First-principles data

Au2CuIn (Pmmn, #59) / r²SCAN / cell parameter a 4.575 angstrom / length of lattice vector b 5.793 angstrom / lattice constant c 5.149 angstrom / ρ 13.93 g cm⁻³ / mean nearest-neighbor separation 2.781 angstrom / shortest distance between gold and a neighbouring atom 2.761 angstrom
CaAg2PbSSe3 (P1), at 1.5 GPa / GGA-PBEsol / cell parameter a 5.844 angstrom / length of lattice vector b 6.157 angstrom / lattice constant c 6.155 angstrom / ρ 6.471 g cm⁻³ / mean nearest-neighbor separation 2.570 angstrom / distance from selenium to the closest atom in its first coordination shell 2.530 angstrom